r²SCAN gives the Mössbauer hyperfine parameters of 121Sb in NiSbS (P2₁3, #198) a Sb Mössbauer isomer shift with respect to InSb of -2.46 mm/s, a Sb quadrupole coupling constant of -13.83 mm/s, an electric field gradient Vzz at Sb of 31.5 ×10²¹ V/m² and an asymmetry parameter of the electric field gradient at Sb of 0.00.

r²SCAN predicts that the Mössbauer hyperfine parameters of 121Sb in Cu₂Cr₃SbS₈ (R-3m, #166) has a Sb Mössbauer isomer shift with respect to InSb of 0.20 mm/s, a Sb quadrupole coupling constant of -0.12 mm/s, an electric field gradient Vzz at Sb of 0.28 ×10²¹ V/m² and an asymmetry parameter of the electric field gradient at Sb of 0.00.

r²SCAN predicts that the Mössbauer hyperfine parameters of 121Sb in Hf₆CuSb₂ (P-62m, #189) has a Sb Mössbauer isomer shift with respect to InSb of 2.41 mm/s, a Sb quadrupole coupling constant of -0.38 mm/s, an electric field gradient Vzz at Sb of 0.87 ×10²¹ V/m² and an asymmetry parameter of the electric field gradient at Sb of 0.00.

r²SCAN gives the Mössbauer hyperfine parameters of 121Sb in Pd₈Cu₂Sb (C2/m, #12) a Sb Mössbauer isomer shift with respect to InSb of 1.84 mm/s, a Sb quadrupole coupling constant of 2.85 mm/s, an electric field gradient Vzz at Sb of -6.50 ×10²¹ V/m² and an asymmetry parameter of the electric field gradient at Sb of 0.79.